Computed values

| crystal | space group | functional | result | lab value |
|---|---|---|---|---|
| Ba3 Mn1 S5 | I4/mcm, tetragonal | r²SCAN+rVV10 | first-order pressure coefficient of the electronic gap -13.7 meV/GPa; calculated volume deformation potential of the band gap a_V 0.61 eV; calculated derivative of the smallest direct gap with respect to ln V 0.77 eV; logarithmic derivative of the magnetic moment with respect to volume 0.32; bulk modulus −V(∂P/∂V) 44.4 GPa | - |
| beta-PbO | Pbcm | r²SCAN+rVV10 | first-order pressure coefficient of the electronic gap -51.8 meV/GPa; calculated volume deformation potential of the band gap a_V 1.30 eV; calculated derivative of the smallest direct gap with respect to ln V 2.67 eV; bulk modulus −V(∂P/∂V) 25.0 GPa | bulk modulus = 23 GPa (massicot (β-PbO), 298 K, isothermal) |
| Hg2P2O7·2H2O | P-1 | DFT-r2SCAN | first-order pressure coefficient of the electronic gap -18.3 meV/GPa; calculated volume deformation potential of the band gap a_V 0.71 eV; calculated derivative of the smallest direct gap with respect to ln V 1.25 eV; bulk modulus −V(∂P/∂V) 38.7 GPa | - |
| GdTi2O5 | Pbam | r²SCAN+U | first-order pressure coefficient of the electronic gap -14.6 meV/GPa; calculated volume deformation potential of the band gap a_V 2.24 eV; calculated derivative of the smallest direct gap with respect to ln V 1.93 eV; logarithmic derivative of the magnetic moment with respect to volume 0.08; bulk modulus −V(∂P/∂V) 154 GPa | - |